Simulation summary

CsCl-type HfCo
functional: rev-vdW-DF2
remark: not the ground state
DOS near EF (about ±0.2 eV): 1.037 states/eV per atom
Fermi-surface average of vF: 3.616 10⁵ m/s
degree of spin polarisation around EF: -11.92 %
maximum site-projected spin moment: 0.677 Bohr magnetons

TiPdSi2 in Pmn2_1, (100) face, 7.8 Å film
functional: DFT-PBEsol
DOS near EF (about ±0.2 eV): 0.488 states/eV per atom

WMo in Cmmm, (100) face, 6.3 Å film
functional: DFT-PBE
DOS near EF (about ±0.2 eV): 1.215 states/eV per atom

HfCoNiSi2 in I-4m2, (100) face, 3.7 Å film
functional: DFT-PBE
DOS near EF (about ±0.2 eV): 0.574 states/eV per atom

bcc iron, (001) face, 9.9 Å film
functional: DFT-PBE
DOS near EF (about ±0.2 eV): 1.152 states/eV per atom
degree of spin polarisation around EF: -13.22 %
maximum site-projected spin moment: 2.922 Bohr magnetons

CaPtGa in Pnma, (010) surface, 4.4 Å film
functional: DFT (LDA)
remark: doubtful
DOS near EF (about ±0.2 eV): 0.357 states/eV per atom

nickel disilicide in Fm-3m, (111) face, 6.3 Å film
functional: DFT-PBE
DOS near EF (about ±0.2 eV): 0.452 states/eV per atom

LiRh2As in Fm-3m, (110) face, 10.3 Å film
functional: DFT (LDA)
DOS near EF (about ±0.2 eV): 0.437 states/eV per atom

CSi3 in R3m, (11-20) face, 10.0 Å film
functional: DFT-PBE
DOS near EF (about ±0.2 eV): 0.302 states/eV per atom

NiSi in Pmmn, (010) surface, 16.3 Å film
functional: DFT (LDA)
DOS near EF (about ±0.2 eV): 0.307 states/eV per atom

TaW2 in Fmmm, (001) face, 6.8 Å film
functional: DFT-PBE
DOS near EF (about ±0.2 eV): 0.880 states/eV per atom

BaCu in P6_3/mmc, (10-10) face, 7.7 Å film
functional: DFT-PBE
DOS near EF (about ±0.2 eV): 0.821 states/eV per atom